Computed values

compound	symmetry	functional	min. optical phonon freq. at Γ (imag. as negative) [cm^-1]
ordered Mg0.5Zn0.5S0.25Te0.75	Pm	PET-OMAD-S (machine-learned potential)	32.65